Simulation summary

| compound | case | method | remark | result |
|---|---|---|---|---|
| cleavage of the Si–N bond by aqueous HF2⁻ in the Si(NH2)3-NHCH3 cluster model of SiCN | extra explicit waters: 3, etchant: 1 M, mechanism: associative | ωB97M-V/SMD//B3LYP-D4 | this method missed its lab check; ωB97M-V's Si-N barriers are far below those from measured etch rates | Gibbs energy barrier at 25 °C (largest rise from the reactants or any minimum reached first) 29.3 kJ/mol; log10 of the Eyring rate per bond in s⁻¹ (25 °C, 1 mol/L of etchant) 7.7; log10 of the second-order Eyring rate constant per bond in L mol⁻¹ s⁻¹ (25 °C, dilute limit) 7.7 |
| aqueous-phase gallium–arsenic bond oxidation of Ga(OH)2(H2O)-AsH2 (a model cluster for GaAs) with H2O2 as the oxidizing agent and H3O⁺ present | 3 more explicit waters, c(etchant) = 1 mol/L, etchant preassembled, oxidation in multiple steps | ωB97M-V/SMD//B3LYP-D4 | this method missed its lab check; B3LYP-D4 and ωB97M-V disagree, so the saddle may be misplaced; probably too high, as this functional overestimates saddles with a long O-O bond; the metal has fewer neighbors than in many solids, so may react far more easily than its film; the metal may hold too few waters; ωB97M-V's barriers on metals are below measured ones | Gibbs energy barrier at 25 °C (largest rise from the reactants or any minimum reached first) 121.3 kJ/mol; log10 of the Eyring rate per bond in s⁻¹ (25 °C, 1 mol/L of preassociated etchant) -8.5 |
| the aqueous cleavage of the Ge-O bond of GeF3-OGe(OH)3 (a cluster model of GeO2) by H2O2 (keeping its O-O bond) | 3 further explicit waters, etchant at 1 mol/L, an alternative to the lowest path found, associative path | ωB97M-V/C-PCM//B3LYP-D4 | this method missed its lab check; rough, as a constrained structure stands in for a saddle | Gibbs energy barrier at 25 °C (largest rise from the reactants or any minimum reached first) 47.0 kJ/mol |
| wet-etch step in which H3PO4 in water breaks the Si-O bond of the SiO2 cluster model Si(OH)3-OSiF3 | extra explicit waters: 3, etchant: 1 M, mechanism: associative | LC-ωPBE-D3(BJ)/SMD//B3LYP-D4 | this method missed its lab check | Gibbs energy barrier at 25 °C (largest rise from the reactants or any minimum reached first) 69.1 kJ/mol; log10 of the Eyring rate per bond in s⁻¹ (25 °C, 1 mol/L of etchant) 0.7 |
| NbO(OH)2-NHNbO(OH)2 + H3PO4 reaction in water (Nb–N cleavage, cluster model of an oxidized Nb nitride surface) | 3 extra explicit H2O, [etchant] = 1 M, incoming ligand coordinates to the metal first | LC-ωPBE-D3(BJ)/SMD//B3LYP-D4 | this method missed its lab check; another path, with a much lower barrier, may be taken instead; the metal has fewer neighbors than in many solids, so may react far more easily than its film; the metal may hold too few waters; ωB97M-V's barriers on metals are below measured ones; forms with a further bridge, which can be much lower, were left out | Gibbs energy barrier at 25 °C (largest rise from the reactants or any minimum reached first) 21.5 kJ/mol; log10 of the Eyring rate per bond in s⁻¹ (25 °C, 1 mol/L of etchant) 9.0 |
| Ge–H bond scission by HF2⁻(aq) in the SiGe model cluster GeH(SiH3)(OH)–H | extra explicit waters: 3, etchant: 1 M, mechanism: associative | LC-ωPBE-D3(BJ)/SMD//B3LYP-D4 | this method missed its lab check; ωB97M-V's barriers for Ge and SiGe are far above those from measured etch rates | Gibbs energy barrier at 25 °C (largest rise from the reactants or any minimum reached first) 124.4 kJ/mol; log10 of the Eyring rate per bond in s⁻¹ (25 °C, 1 mol/L of etchant) -9.0 |
| Si–C bond cleavage in the SiC or SiCO cluster model Si(OH)3-CH2SiH3 by HF in aqueous solution | 4 added explicit waters, c(etchant) = 1 mol/L, associative path instead of the lowest path located | LC-ωPBE-D3(BJ)/SMD//B3LYP-D4 | this method missed its lab check | Gibbs energy barrier at 25 °C (largest rise from the reactants or any minimum reached first) 179.1 kJ/mol |
| silicon nitride wet-etch step in which H2O cleaves the Si-N bond of the model cluster SiF3-NHSiH3 in aqueous solution | in neat water with 3 additional explicit waters, associative route | PBE0-D3(BJ)/SMD//B3LYP-D4 | this method missed its lab check; ωB97M-V's Si-N barriers are far below those from measured etch rates | Gibbs energy barrier at 25 °C (largest rise from the reactants or any minimum reached first) 29.3 kJ/mol; log10 of the Eyring rate per bond in s⁻¹ (25 °C, in pure water) 7.7 |
| the aqueous cleavage of the Si-H bond of Si(SiH3)(OH)2-H (a cluster model of silicon) by OH⁻ | 3 further explicit waters, etchant at 1 mol/L, an alternative to the lowest path found, associative path | ωB97M-V/SMD//B3LYP-D4 | this method missed its lab check | Gibbs energy barrier at 25 °C (largest rise from the reactants or any minimum reached first) 42.2 kJ/mol |
| aqueous cleavage of the Sn-O bond of Sn(CH3)(OH)2-OSn(OH)2CH3 (a cluster model of a tin-oxo resist) by acetic acid | alternative path (not the lowest found) with the incoming ligand adding to the metal first, 3 extra explicit waters, 1 M etchant | ωB97M-V/SMD//B3LYP-D4 | this method missed its lab check; rough, as a constrained structure stands in for a saddle; the metal has fewer neighbors than in many solids, so may react far more easily than its film; the metal may hold too few waters; ωB97M-V's barriers on metals are below measured ones; forms with a further bridge, which can be much lower, were left out | Gibbs energy barrier at 25 °C (largest rise from the reactants or any minimum reached first) 30.5 kJ/mol |
| OH⁻-mediated Si–O bond scission in aqueous Si(CH3)3-OSi(OH)3 (a molecular model of a silylated oxide or low-dielectric-constant film) | extra explicit waters: 3, etchant: 1 M, mechanism: associative | DLPNO-CCSD(T)/CBS//B3LYP-D4 plus ωB97M-V/SMD solvation | this method missed its lab check | Gibbs energy barrier at 25 °C (largest rise from the reactants or any minimum reached first) 86.2 kJ/mol; log10 of the Eyring rate per bond in s⁻¹ (25 °C, 1 mol/L of etchant) -2.3 |
| the aqueous cleavage of the Zr-O bond of Zr(OH)3-OZr(OH)3 (a cluster model of ZrO2) by H2PO4⁻ | 3 further explicit waters, etchant at 1 mol/L, an alternative to the lowest path found, a path on which the metal first binds the new group | LC-ωPBE-D3(BJ)/SMD//B3LYP-D4 | this method missed its lab check; the metal has fewer neighbors than in many solids, so may react far more easily than its film; the metal may hold too few waters; ωB97M-V's barriers on metals are below measured ones; forms with a further bridge, which can be much lower, were left out | Gibbs energy barrier at 25 °C (largest rise from the reactants or any minimum reached first) 56.4 kJ/mol |
| aqueous cleavage of the Si-O bond of Si(CH(CH3)2)(OH)2-OSiH3 (a cluster model of a low-k film or a silane's monolayer) by HF | extra explicit waters: 3, etchant: 1 M, mechanism: associative | r2SCAN-D4/SMD//B3LYP-D4 | this method missed its lab check | Gibbs energy barrier at 25 °C (largest rise from the reactants or any minimum reached first) 60.7 kJ/mol; log10 of the Eyring rate per bond in s⁻¹ (25 °C, 1 mol/L of etchant) 2.2 |
| Si(CH3)(OH)2–OSi(OH)3 + HF (aqueous Si–O cleavage, low-k organosilicate cluster model) | 3 added explicit waters, c(etchant) = 1 mol/L, associative path instead of the lowest path located | ωB97M-V/SMD//B3LYP-D4 | this method missed its lab check | Gibbs energy barrier at 25 °C (largest rise from the reactants or any minimum reached first) 76.9 kJ/mol |
| aqueous cleavage of the Si-O bond of SiF2-O in the ring SiF2O(SiH2O) (a cluster model of strained SiO2) by water | in neat water with 3 additional explicit waters, associative route | DLPNO-CCSD(T)/CBS//B3LYP-D4 plus ωB97M-V/SMD solvation | this method missed its lab check; rough, as its top isn't a saddle | Gibbs energy barrier at 25 °C (largest rise from the reactants or any minimum reached first) 27.4 kJ/mol; log10 of the Eyring rate per bond in s⁻¹ (25 °C, in pure water) 8.0 |
| aqueous cleavage of the Si-N bond of Si(NH2)2-NH in the ring Si(NH2)2NH(SiH2NH) (a cluster model of silicon nitride) by water | in neat water with 3 additional explicit waters, associative route | LC-ωPBE-D3(BJ)/SMD//B3LYP-D4 | this method missed its lab check; ωB97M-V's Si-N barriers are far below those from measured etch rates | Gibbs energy barrier at 25 °C (largest rise from the reactants or any minimum reached first) 69.7 kJ/mol; log10 of the Eyring rate per bond in s⁻¹ (25 °C, in pure water) 0.6 |